According to DFT-HSE06, AlBa (Cmcm) has a calculated energy gap of 0.00 eV.